Simulation summary

Within r2SCAN, the (001) surface of CoS2Cl2 (C2/m) (7.0 Å film) (remark: doubtful: a missing or small moment may come from starting with too little spin, or none) is found to have a surface energy of 0.43 J/m2. Within r²SCAN+SOC, PtAuBi6 (C2/m) is found to have a density of states within about 0.4 eV of the Fermi level of 0.468 states/eV per atom. Within PBEsol, a neutral Ge vacancy (site 2 of 3) in MgFe6Ge6 (P6/mmm) (39-atom cell) is found to have a density of states within about 0.4 eV of the Fermi level of 0.751 states/eV per atom, a spin polarisation near the Fermi level of -44.84 %, a net spin moment of the cell of 24.76 μB and a largest spin moment on one atom of 1.543 μB. a (100)-oriented trirutile Ta2VO6 surface (4.8 Å film) was studied in r²SCAN+rVV10 (remark: not the ground state), where its ionization energy equals 5.58 eV. Within mBEEF, a (110)-oriented ScNiSn surface (F-43m) (4.3 Å film) is found to have a work function of 3.89 eV. BaAl2Ti2O8 (P-3) was studied in r2SCAN, where its volume equals 16.4 Å³/atom. Within PBEsol, CoNi3Cu3 (R3m) is found to have a density of states within about 0.4 eV of the Fermi level of 0.980 states/eV per atom, a spin polarisation near the Fermi level of -54.21 % and a largest spin moment on one atom of 1.637 μB. Within PET-OMAD-S (machine-learned potential), Ca2MgCu4 (I4/mcm) (remark: without LO-TO splitting) is found to have a highest zone-center phonon frequency of 258 cm-1. Within PBEsol, the (010) surface of Rb2Au2SeTe (Amm2) (7.0 Å film) (remark: doubtful: the cells may differ in a second way, such as a distortion that only some of them made, so their differences needn't come from the stated change) is found to have a computed band gap of 1.83 eV. a (110)-oriented Ti4AuIn3 surface (P4/mmm) (10.4 Å film) was studied in PET-OMAD-S (machine-learned potential), where its surface energy equals 1.38 J/m2. Within HSE06, the point defect N(O) (site 4 of 8) in HfTiGe2O8 (Cm) (1 in 24) is found to have a computed widest gap near the Fermi level of 3.140 eV, a computed gap between filled and empty levels of 3.140 eV, a net spin moment of the cell of 1 μB and a largest spin moment on one atom of 0.707 μB. a (100)-oriented Cu2MnSiS4 surface (I-42m) (7.9 Å film) was studied in PBEsol, where its work function equals 5.90 eV.